First-principles data

Task: estimate the DFT-r2SCAN result for interstitial H in amorphous In-Ga-Sn-Zn oxide (In:Ga:Sn:Zn = 2:1:1:2) (145-atom sample no. 3, Fermi level at the conduction band minimum, against ½H2) (remark: a learned potential made the glass; the activation energy is too high, to judge by measurements on In-Ga-Zn oxides).
Answer: lowest formation energy plus long-range migration barrier (charge +1) -0.09 eV

Task: estimate the DFT-r2SCAN result for a Nb–N defect pair (Nb<sub>Hf</sub>–N<sub>O</sub>) in monoclinic HfO<sub>2</sub> (lowest-energy configuration for each charge state) (remark: not checked against measurements).
Answer: relaxation volume (charge -1, Fermi level at the valence band top) 1.6 Å³ and relaxation volume (charge -1, Fermi level at the conduction band bottom) 0.7 Å³

Task: estimate the RPBE on rescaled r²SCAN geometries result for a freestanding 1.86 nm (101) film of Al<sub>3</sub>Ru<sub>2</sub> (I4/mmm) ([1-1-1] transport at 300 K, 31-atomic-layer slab with two Al-terminated surfaces, each cleaved 0.58 Å above the underlying Al layer) (remark: not checked against measurements).
Answer: ballistic conductance per width (Fermi level shifted by -0.2 eV) 5.96 G₀/nm, ballistic conductance per width (Fermi level shifted by -0.1 eV) 7.07 G₀/nm, ballistic conductance per width (Fermi level shifted by +0.1 eV) 5.87 G₀/nm and ballistic conductance per width (Fermi level shifted by +0.2 eV) 4.89 G₀/nm

Task: estimate the r²SCAN+rVV10 result for a free-standing (-111) slab of monoclinic (P21/c) HfO<sub>2</sub> with 6 cation layers (clean surface, co-doped with 1 Al for Hf and 1 F for O per 44 Å² cell, placed in the outermost cation layer) (remark: not checked against measurements).
Answer: mean change on doping in the bond vectors of cation layer 1 (counted from the face near the dopants) 0.33 Å, mean change on doping in the bond vectors of cation layer 2 (counted from the face near the dopants) 0.15 Å, mean change on doping in the bond vectors of cation layer 3 (counted from the face near the dopants) 0.05 Å, mean change on doping in the bond vectors of cation layer 4 (counted from the face near the dopants) 0.03 Å, mean change on doping in the bond vectors of cation layer 5 (counted from the face near the dopants) 0.01 Å and mean change on doping in the bond vectors of cation layer 6 (counted from the face near the dopants) 0.01 Å

Q: What does r²SCAN with HSE06 band edges give for interstitial Zn (Zn<sub>i</sub>) in α-TeO<sub>2</sub> (remark: a lower state may be missing; the host's gap may be too narrow; the carriers probably lie mostly on the host's atoms)?
A: The transition level above valence band (0/-2) is 3.03 eV and the transition level below conduction band (0/-2) is 1.14 eV.

Q: What does G0W0@ωB97X-D3(BJ)//ωB97X-D3(BJ) give for gaseous TaF4(NiPr2) (name: (diisopropylamido)tetrafluorotantalum) (remark: not checked against measurements)?
A: The binding energy of occupied level 13 (counted from the highest, with levels of like energy grouped) is 15.5 eV, the binding energy of occupied level 14 (counted from the highest, with levels of like energy grouped) is 15.5 eV, the binding energy of occupied level 15 (counted from the highest, with levels of like energy grouped) is 15.7 eV, the binding energy of occupied level 16 (counted from the highest, with levels of like energy grouped) is 15.9 eV, the binding energy of occupied level 17 (counted from the highest, with levels of like energy grouped) is 16.4 eV and the binding energy of occupied level 18 (counted from the highest, with levels of like energy grouped) is 16.5 eV.

Task: estimate the ωB97M-V//ωB97X-D3(BJ) result for the gas-phase protolysis MoO2(acac)2 + HN(CH3)2 → MoO2(N(CH3)2)(acac) + Hacac (Hacac: acetylacetone (enol), acac: acetylacetonate) (remark: this method missed its lab check on transition metals' reaction enthalpies).
Answer: reaction enthalpy at 298 K 50.0 kJ/mol, Gibbs energy of reaction at 100 °C and 1 bar 41.3 kJ/mol, Gibbs energy of reaction at 200 °C and 1 bar 39.0 kJ/mol, Gibbs energy of reaction at 300 °C and 1 bar 36.6 kJ/mol and Gibbs energy of reaction at 400 °C and 1 bar 34.3 kJ/mol

Q: What does r²SCAN+rVV10 give for the band of the Si-O stretch of OH bonded to Hf and Si (mixed with the torsion of OH bonded to Si; 2 modes per cell) at the reacting site before the step Hf-O-H* + SiH3(NiPr2) → Hf-O-SiH3* + HNiPr2 (earlier: HfCl4 binds at O-H and loses Cl as HCl, then H2O replaces the grafted group's Cl with OH, releasing HCl (three times)) on (101) surface of α-cristobalite SiO<sub>2</sub> with 4.9 Q³ silanols/nm² (1.6 nm² surface cell) (remark: such values missed their lab check in r2SCAN+rVV10)?
A: The harmonic wavenumber (intensity-weighted mean) is 843 cm-1 and the harmonic wavenumber with D in place of H is 720 cm-1.

Task: estimate the r²SCAN+rVV10 result for a Ta atom (bonded to 4 N) of intact adsorbed Ta(NtBu)(NEt2)3 on bare, unpassivated NiSi(010) (space group No. 62, Pnma setting, b shortest) (at a coverage of 0.44/nm²) (remark: the thin slab distorts; the surface is metastable, as it has a lower form).
Answer: shortest bond length Ta-N 1.77 Å, longest bond length Ta-N 2.21 Å and height above the adsorbate-free surface's top heavy atom 3.1 Å

Task: estimate the r²SCAN ΔSCF on r²SCAN+rVV10 geometries result for a C atom (in C5H5; bonded to H and 2 C, and to 2 Mo of the surface; one of 4 alike) of the adsorbed product of the step CoCp2 → Co(C5H5)* + C5H5* on bare Mo(110) (coverage 0.89 per nm²) (remark: its lab check passed, but had no case like this; the product may have lower forms).
Answer: core-level C 1s binding energy (from the Fermi level, calibrated to one measured line) 284.27 eV

Task: estimate the HSE06 (partly with r²SCAN force constants) + T-matrix and Boltzmann transport result for Cd substituting for Ga (Cd<sub>Ga</sub>) in β-Ga<sub>2</sub>O<sub>3</sub> (direction-averaged, octahedral Ga position, defect charge -1, N<sub>defect</sub> = 1 x 10^20 cm^-3, carrier scattering of phonons omitted) (remark: the same calculation in r2SCAN missed its lab check on dopants that give free carriers; the defect's scattering is probably a little low).
Answer: lattice thermal conductivity at 300 K (free paths limited by boundaries to 20 nm) 5.02 W/(m K), lattice thermal conductivity at 300 K (free paths limited by boundaries to 100 nm) 7.64 W/(m K) and lattice thermal conductivity at 300 K (free paths limited by boundaries to 1000 nm) 11.2 W/(m K)

Task: estimate the HSE06 ΔSCF on r²SCAN+rVV10 geometries result for an N atom (in C6H18N3Zr; bonded to 2 H and Zr; accepting an H bond from N) of the adsorbed product of the step N-Zr(NEtMe)3* + NH3 → N-Zr(NH2)(NEtMe)2* + HNEtMe (earlier: Zr(NEtMe)4 binds at N-H and loses NEtMe as HNEtMe) on (0001)-oriented β-Si<sub>3</sub>N<sub>4</sub> with surface concentrations of 6.0 × 10¹⁴ NH<sub>2</sub>/cm² and 6.0 × 10¹⁴ NH/cm² (at a coverage of 0.67/nm²) (remark: its lab check passed, but had no case like this; the product may have lower forms).
Answer: core-level N 1s binding energy (from the vacuum level of the adsorbate-free surface, calibrated to one measured line) 401.12 eV and core-level N 1s binding-energy shift (relative to the substrate's own line) 0.69 eV

Q: What does DFT-HSE06 give for an Y–Ga defect pair (Y<sub>Hf</sub>–Ga<sub>Hf</sub>) in ZrHfO<sub>4</sub> (Pc) (polar orthorhombic phase, Hf and Zr in alternate (001) planes, charge -1, spin 1/2, about C1 symmetry, nucleus: Zr with 7 O at 2.02 to 2.27 Å, 2.27 Å from the atom with the most spin) (remark: a lower, rearranged state exists; the isotropic part lacks core polarization)?
A: The axial ⁹¹Zr hyperfine coupling b (A∥ = a + 2b) is 0.24 MHz.

Task: estimate the r²SCAN+rVV10 result for the short-circuited Mo(110)/Pca2_1-Hf<sub>0.5</sub>Zr<sub>0.5</sub>O<sub>2</sub>(001)/Mo(110) heterostructure (8 cation planes thick, ordered alloy, bcc Mo strained to fit the film, abrupt single-domain model, polarization counted from cubic fluorite, with Zr in place of all the outermost cations at its top interface, at the bottom electrode) (remark: this method missed its lab check; includes any change in the interface's bonding).
Answer: change in the electron barrier on polarization switching (pointing away from the electrode minus toward it) 0.17 eV and effective screening length 0.013 Å

Q: What does r²SCAN with a full core hole give for an O atom (neighbours Ga at 1.81 Å (which has 4 O), Ga at 1.86 Å (5 O), In at 2.38 Å (6 O)) in amorphous In-Ga-Zn oxide (In:Ga:Zn = 1:4:1) (defect-free, quenched sample 8, 1 eV broadening, energy scale calibrated to ZnO's measured peak) (remark: not checked against measurements; a learned potential made the glass)?
A: The peak cross-section of the O K-edge absorption (the only peak) is 1.26 Mb.

Q: What does RPBE ΔSCF on r²SCAN+rVV10 geometries give for a C atom (bonded to H, 2 C and Zr; one of 5 alike) of intact adsorbed ZrCp(NMe2)3 on bare Cu(111) slab (at a coverage of 0.67/nm²) (remark: its lab check passed, but had no case like this; a charge-transfer final state, so the main line may lie higher)?
A: The core-level C 1s binding energy (from the Fermi level, calibrated to one measured line) is 285.21 eV.